Computed values

YLuTi2O6 (P-3m1) by MACE-MPA-0 (machine-learned potential) => E_form -3.37 eV/atom
HfZrSr2O6 (P21/c, No. 14) by PBEsol => electron effective mass m* 0.66 m₀
MoTiSi2C4 (P3m1, No. 156) by MACE-MPA-0 (machine-learned potential) => E_form 0.01 eV/atom
CdReSr2O6 (Fm-3m, No. 225) by PBEsol => wavenumber of the lowest-lying optical phonon at the Brillouin zone centre (negative if imaginary) -183.0 cm^-1
Mn4Ca4P4CN3 (I4mm, No. 107) by PBEsol => density of states within about 0.4 eV of the Fermi energy 0.435 states/eV per atom, DOS spin polarization near EF -7.63 %, polycrystalline shear modulus in the Voigt-Reuss-Hill approximation 69.97 GPa, Young's modulus (Voigt–Reuss–Hill average) 177.7 GPa, c11 232.6 GPa, c12 56.34 GPa
In2Sc6CN (P4/mmm, No. 123) by SevenNet-0 (machine-learned potential) => c44 31.99 GPa, Poisson's ratio νH in the Hill approximation 0.308, longitudinal wave speed cL in a polycrystal 5.721 km/s, transverse elastic wave velocity in the polycrystal 3.013 km/s, θD from the mean sound velocity 379.6 K
TlIF6 (R-3m, No. 166), in the unit cell of CsIF6 by PBEsol => lowest photon energy hν with α ≥ 10 μm⁻¹ 3.783 eV, reflectance R at λ = 589 nm 8.673 %, refractive index n (λ = 589 nm) 1.835, optical extinction coefficient at a wavelength of 589 nm 0.000, refractive index n (λ = 193 nm) 1.996, optical extinction coefficient at a wavelength of 193 nm 0.773
C2F3N (Cmc21, No. 36), at 3 gigapascals by N12-SX => calculated Eg 8.63 eV
TiW2 (Cmcm, No. 63) by r2SCAN => volume 15.9 Å³/atom
In5AlP5Bi (P3m1) by vdW-DF-C09 => density of states within about 0.4 eV of the Fermi energy 0.142 states/eV per atom
GdYO4 (C2/m), C2/m order with 64% unlike pairs by MACE-MPA-0 (machine-learned potential) => volume 13.5 Å³/atom
RhCo5Mo2 (Amm2, No. 38) by SevenNet-l3i5 (machine-learned potential) => volume 12.2 Å³/atom